We ran DFT-PBEsol on the band of the Si-O stretch of OH bonded to Si (mixed with the bend of OH bonded to Si; motion of the slab's own bonds; the higher in wavenumber of 2 such; one mode per cell) at the reacting site before the step O-MoOCl3* + H2S → O-MoOCl2(SH)* + HCl (earlier: MoOCl4 binds at O-H and loses Cl as HCl) on α-cristobalite SiO2(101) with 4.9 single silanols per nm² (1.6 nm² cell) (remark: such values missed their lab check in r2SCAN+rVV10) and found that its ω_harm is 908 cm^-1.